r2SCAN meta-GGA gives KFeF4 (No. 160) a magnetic moment per atom of 0.28 μB/atom.
r2SCAN meta-GGA gives ThReO4(PO4) (No. 119) a bulk modulus B of 65 GPa.
r2SCAN meta-GGA gives LiO2 (No. 62) a calculated bandgap of 0.00 eV.
DFT (PBE) predicts that TlTaCl6 (No. 149) has a calculated minimum direct band gap of 2.96 eV.
r2SCAN meta-GGA gives NiFe2VO6 (Pc) a maximum magnetic moment on an individual atom of 3.70 μ_B and a min(E_non-FM) − EFM of -112 meV per magnetic atom.
r2SCAN+U predicts that Ni2Mn3F10 (No. 12) has an atomic volume of 11.9 A^3/atom.
DFT (PBE) gives Cs2KTbF6 (Fm-3m) a formation energy per atom of -3.33 eV/atom.
HSE06 with spin-orbit coupling predicts that Al2TeS2 (No. 109) has a calculated bandgap of 3.46 eV.
DFT (PBE) predicts that Ta3PdS (No. 129) has a formation energy per atom of -0.48 eV/atom.
G0W0 with the Bethe-Salpeter equation (from r2SCAN) gives YCl3 (No. 12) an energy of the lowest-lying direct excitonic state at the G₀W₀+BSE level of 6.38 eV and a calculated exciton binding energy Eb accounted for in the optical band gap of 1.41 eV.
r2SCAN meta-GGA gives CsAg2H3 (P6/mmm) a magnetic moment per atom of 0.00 μB/atom.
r2SCAN meta-GGA predicts that AgCoF5 (No. 15) has a formation energy per atom of -1.80 eV/atom.
DFT (PBE) predicts that TaW4IrB2 (No. 140) has a density of 17.22 g cm⁻³, an E_coh per atom of 7.91 eV/atom and a D(EF) of 0.43 per eV per atom.
r2SCAN+rVV10, under hydrostatic pressure gives MgGeP2 (No. 33) a bulk modulus from hydrostatic compression of 72 GPa.
r2SCAN meta-GGA gives Na2Au3Sn (No. 194) (without spin polarization) a density of 9.87 g cm⁻³, an E_coh per atom of 2.95 eV/atom and a D(EF) of 0.27 per eV per atom.
r2SCAN meta-GGA gives KNi2TeSe (P4/mmm) (remark: the magnetic order is undecided) a maximum magnetic moment on an individual atom of 0.81 μ_B, a magnetization of 0.20 T, a magnitude of the spin polarisation P at the Fermi energy of 36 % and a min(E_non-FM) − EFM of 2 meV per magnetic atom.